First-principles data

Task: estimate the SOGGA result for Cu2HgSnTe4 (I-42m).
Answer: minimum optical phonon frequency ω_min at the Γ point (imaginary modes negative) 35.63 1/cm

Task: estimate the PBEsol result for Ag4Br5Na (No. 139) (+1.6% (001) biaxial strain, out-of-plane dimension fixed).
Answer: minimum optical phonon frequency ω_min at the Γ point (imaginary modes negative) 19.76 1/cm

Q: What does rVV10 give for ClFILa (No. 160) (biaxially strained by -1.5% in the (0001) plane)?
A: The minimum optical phonon frequency ω_min at the Γ point (imaginary modes negative) is 77.90 1/cm.

Task: estimate the PBEsol result for AlIn3P4 (No. 160).
Answer: minimum optical phonon frequency ω_min at the Γ point (imaginary modes negative) 44.58 1/cm, lattice thermal conductivity (κ_xx + κ_yy + κ_zz)/3 at room temperature 28.23 W/mK, phonon thermal conductivity κ_ph in the plane normal to c at room temperature 31.97 W/mK and isotopically pure lattice thermal conductivity κ_pure at room temperature, averaged over x, y and z 28.35 W/mK

Q: What does PET-MAD-S 1.6 (machine-learned potential) give for Ca6O2Se3 (No. 12) (biaxially strained by +1% in the (001) plane)?
A: The minimum optical phonon frequency ω_min at the Γ point (imaginary modes negative) is 70.85 1/cm.

Q: What does PBEsol give for AgGa2LiSe3Te (No. 1) (lattice parameters set to LiAgAl2Se3Te values)?
A: The minimum optical phonon frequency ω_min at the Γ point (imaginary modes negative) is 38.58 1/cm.

Task: estimate the HSE06 result for In3Nb5 (No. 65).
Answer: minimum optical phonon frequency ω_min at the Γ point (imaginary modes negative) 111.1 1/cm

Q: What does EAM (force field) give for PtTa (No. 129) (biaxially strained by -3% in the (100) plane)?
A: The minimum optical phonon frequency ω_min at the Γ point (imaginary modes negative) is 85.62 1/cm.

Task: estimate the r2SCAN result for Ir2Nb5Ta (No. 139).
Answer: minimum optical phonon frequency ω_min at the Γ point (imaginary modes negative) 47.86 1/cm

Q: What does HSEsol give for BiLiZr (No. 129)?
A: The minimum optical phonon frequency ω_min at the Γ point (imaginary modes negative) is 63.51 1/cm.

Task: estimate the LDA result for SnGe4Se4Te (R3m).
Answer: minimum optical phonon frequency ω_min at the Γ point (imaginary modes negative) 43.25 1/cm

Task: estimate the r2SCAN result for F2O3Sr2Zr (No. 129) (lattice parameters set to Sr2TiO3F2 values).
Answer: minimum optical phonon frequency ω_min at the Γ point (imaginary modes negative) 50.40 1/cm, mean electronic dielectric constant ε_∞ 3.206, orientationally averaged refractive index in the long-wavelength limit 1.790 and birefringence Δn (n_e − n_o) -0.061